We ran EAM (force field) on AuAg [Pm-3m] and found that its energy relative to the P21/m structure is 59.49 meV/atom.